According to r²SCAN, Fe5W3 (space group R32) has a lowest optical phonon at the zone centre (negative if imaginary) of 113.4 cm⁻¹.

At the LDA level, Cu$_2$BeSiS$_4$ (space group I$\bar{4}$2m) shows a volume of 16 Å³/atom.

According to r²SCAN, MoWO5 (space group I4mm) has a theoretical band gap of 0.0 eV.

At the PBEsol level, AlIrMo$_4$Nb$_2$ (space group Pm) (remark: doubtful) shows a resistivity at 300 K of 179 μΩ cm.

According to vdW-DF-C09, molybdenum diarsenide (space group Pa$\bar{3}$) (remark: doubtful: it includes the strain energy of another functional's geometry) has a formation energy of 0.4 eV/atom.

At the LDA level, Al$_3$Mg (space group Fmmm) shows a volume of 17 Å³/atom.

At the r²SCAN level, AlGa$_3$NAs$_3$ (space group Pmm2) shows a lowest optical phonon at the zone centre (negative if imaginary) of 68.44 cm⁻¹.

At the TPSSh level, magnesium boronitride (space group P4/mmm) (-1% equibiaxial strain in (001)) shows a theoretical smallest direct gap of 1.222 eV.

According to HSE06, Au$_2$RbCs$_5$Br$_4$ (space group C2) (remark: doubtful: it includes the strain energy of another functional's geometry) has an energy of mixing from Rb3AuBr2 and Cs3AuBr2 in the Immm structure of 2.022 meV/atom.

At the PBEsol level, FeMn$_2$Si (space group F$\bar{4}$3m) (remark: not the ground state; doubtful) shows an elastic constant C12 of 188.2 GPa, an elastic constant C44 of 184.8 GPa, a largest spin moment on one atom of 2.208 μB, a Poisson's ratio (Hill average) of 0.261, a longitudinal speed of sound in a polycrystal of 7.693 km/s and a transverse speed of sound in a polycrystal of 4.373 km/s.

According to PBEsol, TaB (space group Cmcm) (+1.5% shear strain between [100] and [010]) (remark: without LO-TO splitting) has a highest zone-center phonon of 613 cm-1.

At the PBEsol level, BiTlMgCl$_6$ (space group P312) (+1.2% equibiaxial strain in (11$\bar{2}$0)) shows a lowest optical phonon at the zone centre (negative if imaginary) of 29.93 cm⁻¹, a mean electronic relative permittivity of 3.537 and a long-wavelength refractive index (mean over directions) of 1.881.